[HSE06 hybrid DFT] AsF2K5O4 [Amm2, No. 38]: calculated band gap = 5.4 eV
[r²SCAN with spin–orbit coupling] Cs4O5Po [I4, No. 79]: r2SCAN gap with the coupling = 1.67 eV